Calculated properties

YTaGe [P4/nmm, tetragonal] / r2SCAN+rVV10 / atomic volume: 20.9 Å3/atom